Simulation summary

| Crystal | Symmetry | Theory | Remark | Result |
|---|---|---|---|---|
| NaBaIn3P4 | P-43m | RPBE+D3 | without LO-TO splitting | highest Γ-point phonon frequency 350 1/cm |
| BaSrHfNbO6 | Pmmm | DFT (PBE) | - | D(E) averaged from about 0.2 eV below to about 0.2 eV above E_F 0.280 states/eV per atom |